With DFT-r2SCAN, we obtain for the hcp Ru(0001) / C11b WSi2(110) junction (layers bottom-up, 3:1 surface cells, max. strain 2%, close-packed directions parallel) (remark: this method missed its lab check; an idealized interface) a work of adhesion between lower Ru and upper WSi2 of 4.95 J/m^2.
Calculations on the hcp Ru(0001) / AlAu2-terminated P21/m AuAl(101) junction (bottom layer named first, 10:2 surface-cell coincidence, residual strain ≤ 2.7%, close-packed rows at 8° to those of the preceding crystal) with DFT-r2SCAN (remark: this method missed its lab check; an idealized interface) yield a work of adhesion between lower Ru and upper AuAl of 3.20 J/m^2.
Calculations on the Mo(110)/TiC(001)/Mo(110) stack (bcc Mo, 4 atomic planes of rocksalt TiC) (stacking sequence from the bottom, 7:5:7 surface-cell match, coherency strain at most 2%, relative azimuthal rotation of close-packed rows between neighbours 9° then 9°) with RPBE (remark: the same calculation in r2SCAN missed its lab check; an idealized interface) yield a W_adh (TiC/upper Mo) of 3.02 J/m^2.
With DFT-r2SCAN, we obtain for fcc-Ir(111)/hcp-Ti(0001)/fcc-Ir(111) with a 2-atomic-layer Ti film (layers given from bottom to top, coincidence supercell of 16:13:16 surface cells, strain ≤ 1.8%, close-packed directions rotated by 14° then 14° from one crystal to the next, both leads in the same orientation) (remark: this method missed its lab check; an idealized interface; a layer is distorted or partly rebuilt; a lower structure may exist) a work of adhesion (between the lower Ir and the Ti) of 5.45 J/m² and a work of adhesion W_ad at the Ti/upper Ir interface of 5.60 J/m^2.
With DFT-r2SCAN, we obtain for the coincidence interface of Ir(111) with N-terminated TiN(111) (commensurate 16:13 interface supercell, rotated 13.9°, TiN strained 0.8%/0.8%) (remark: this method missed its lab check; an idealized interface) a thermodynamic work of adhesion of 1.86 J/m^2 and an ideal work of separation, with no transfer of interfacial atoms between the faces of 2.52 J/m^2.
With RPBE, we obtain for the Cu(111)/HfAl(001) interface (fcc/CrB structure) (bottom layer named first, 19:6 surface-cell coincidence, residual strain ≤ 1.7%, close-packed rows at 10° to those of the preceding crystal) (remark: the same calculation in r2SCAN missed its lab check; an idealized interface) a work of adhesion between lower Cu and upper HfAl of 2.32 J/m^2.
Calculations on the Ta-terminated rock-salt TaN(111) / bcc W(110) junction (bottom layer named first, 5:6 surface-cell coincidence, residual strain ≤ 1%, close-packed rows at 19° to those of the preceding crystal) with RPBE (remark: the same calculation in r2SCAN missed its lab check; an idealized interface) yield an adhesion work W_a of W on underlying TaN of 4.86 J/m^2.
With DFT-PBEsol, we obtain for the hcp-Ti(0001)/bcc-W(110) interface (layers bottom-up, 14:15 surface cells, max. strain 1%, close-packed directions parallel) (remark: the same calculation in r2SCAN missed its lab check; an idealized interface) a W_ad of the Ti/W interface with Ti below of 5.53 J/m^2.
Calculations on the bcc Ta(110) / Al-terminated θ-CuAl2(110) junction (bottom layer named first, 10:4 surface-cell coincidence, residual strain ≤ 1.4%, close-packed rows at 3° to those of the preceding crystal) with DFT-PBEsol (remark: the same calculation in r2SCAN missed its lab check; an idealized interface; a lower structure may exist) yield a work of adhesion between lower Ta and upper CuAl2 of 3.21 J/m^2.
Calculations on the N-terminated rock-salt TiN(111) / bcc W(110) junction (layers bottom-up, 9:10 surface cells, max. strain 0.9%, close-packed directions parallel) with DFT-PBEsol (remark: the same calculation in r2SCAN missed its lab check; an idealized interface) yield an adhesion work W_a of W on underlying TiN of 5.46 J/m^2.
Calculations on the hcp Ru(0001) / D513 Pd2Al3(11-20) junction (listed from the bottom up, matched at 12:2 surface cells, strained by up to 2.4%, close-packed rows parallel) with RPBE (remark: the same calculation in r2SCAN missed its lab check; an idealized interface) yield a work of adhesion between lower Ru and upper Pd2Al3 of 2.93 J/m^2.
Calculations on the fcc Cu(111) / Hf-terminated CuAl2-type Hf2Si(110) junction (bottom layer named first, 13:3 surface-cell coincidence, residual strain ≤ 0.9%, close-packed rows at 11° to those of the preceding crystal) with DFT-r2SCAN (remark: this method missed its lab check; an idealized interface; it has moments that may be an artifact) yield a work of adhesion between lower Cu and upper Hf2Si of 3.11 J/m^2.
Calculations on the fcc Rh(111) / 7 atomic planes of Ta-terminated WC-type TaN(0001) / fcc Rh(111) junction (bottom/middle/top, surface cell ratio 16:13:16, ε_max = 1%, in-plane rotation of close-packed rows between adjacent crystals 14° (lower interface), 14° (upper interface), twin-related leads) with DFT-PBEsol (remark: the same calculation in r2SCAN missed its lab check; an idealized interface) yield a W_adh (TaN/upper Rh) of 5.95 J/m^2.
With DFT-r2SCAN, we obtain for the bcc W(110) / 7 atomic planes of bcc Mo(110) / bcc W(110) junction (listed from the bottom up, strained by up to 0.4%, close-packed rows parallel) (remark: this method missed its lab check; an idealized interface) a work of adhesion W_ad at the Mo/upper W interface of 6.60 J/m^2.
Calculations on the C40 VSi2(0001) / 4 atomic planes of hcp Ru(0001) / C40 VSi2(0001) junction (lowest layer listed first, matched at 1:3:1 surface cells, strain within 2.2%, close-packed rows parallel) with DFT-PBEsol (remark: the same calculation in r2SCAN missed its lab check; an idealized interface) yield a W_ad of the Ru/upper VSi2 interface of 5.25 J/m^2.
Calculations on the fcc Ir(111) / C54 TiSi2(001) junction (listed from the bottom up, matched at 3:1 surface cells, strained by up to 0.7%, close-packed rows parallel, with a the shortest axis and c the longest) with DFT-r2SCAN (remark: this method missed its lab check; an idealized interface) yield a work of adhesion between lower Ir and upper TiSi2 of 5.16 J/m^2.